First-principles data

According to r²SCAN+rVV10, a (100) slab of ordered Zr0.25Ti0.75N in I4/mmm, No. 139 (4.3 Å thick film) has a calculated band gap of 0.0 eV.
According to HISS+SOC, KCaBrI2 in P21/m, No. 11 has a calculated minimum direct energy gap of 5.204 eV and a directionally averaged hole effective mass (harmonic mean) of 1.108 m_e.
At the r²SCANh level, SnSi9 in Cm (remark: doubtful: the k-points may have missed a band edge, or a crossing of bands) shows a calculated largest spacing between adjacent energy levels near the Fermi level of 0.818 eV and a calculated occupied-unoccupied gap of 0.818 eV.
According to vdW-DF-cx, a (110) slab of ordered PdIn0.5Ga0.5 in P4/mmm, No. 123 (10.9 Å thick film) has a work function Φ of 4.7 eV.
At the DFT-LDA level, a (110) slab of NiCuAl in I4mm, No. 107 (4.1 Å thick film) (remark: doubtful: it includes the strain energy of another functional's geometry) shows a surface formation energy of 2.0 J/m^2.
According to r²SCAN, ordered YZn4In0.5Ga0.5 in Immm, No. 71 has a ΔHf of -0.3 eV per atom.
According to HISS, a vanadium-on-Ti substitution in Ba3HfTi2O9 in P-3m1, No. 164 (sublattice concentration 1/4) has a net magnetic moment of the simulation cell (spin only) of 1 Bohr magnetons and a highest spin moment of any atom of 0.864 Bohr magnetons.
At the BEEF-vdW level, NiTi in I4/mmm, No. 139 shows a magnetization M of 0.1 Bohr magnetons per atom.
According to GGA-PBEsol, IrAu8 in I4/mmm, No. 139 has a N(E) within ~0.2 eV of EF of 0.523 states/eV per atom.
At the GGA-PBEsol level, Ba2ZrGeO6 in Fm-3m, No. 225 shows a calculated largest spacing between adjacent energy levels near the Fermi level of 3.904 eV and a calculated occupied-unoccupied gap of 3.904 eV.
According to HSE, a (010) slab of Tl2PdClBr3 in Amm2, No. 38 (10.1 Å thick film) has a mean nearest-neighbour (NN) spacing of 2.628 angstrom, a z_max − z_min of the slab's atomic positions of 10.19 angstrom and a min. internuclear distance of 2.338 angstrom.
At the MS1 level, Pt2PdNi5 in R3m, No. 160 shows a N(E) within ~0.4 eV of EF of 0.648 states/eV per atom, a spin polarization around the Fermi energy of -42.80 % and a highest spin moment of any atom of 1.049 Bohr magnetons.
According to r²SCAN, a neutral Va_Si center (6-fold site) in Hf2Ni2Si3 in P21/m, No. 11 (28 atoms/cell) has an average outward breathing displacement of the defect's nearest neighbours of 0.005 angstrom and a maximum host-atom displacement of 0.132 angstrom.
When GeSb4Te7 (amorphous) is measured, the optical gap is 0.5 eV (film, optical transmission). According to r²SCANh, hexagonal GeSb4Te7 in P-3m1 (remark: doubtful) has a calculated largest spacing between adjacent energy levels near the Fermi level of 0.658 eV and a calculated occupied-unoccupied gap of 0.658 eV.
According to rVV10, a Se_S center (6-fold site) in ikunolite (Bi4S3) in R-3m, No. 166 (sublattice concentration 1/12) has a N(E) within ~0.4 eV of EF of 0.220 states/eV per atom.
According to r²SCAN, the (10-10) surface of HfRuGa in P-62m (18.2 Å film) has a work function Φ of 4.4 eV.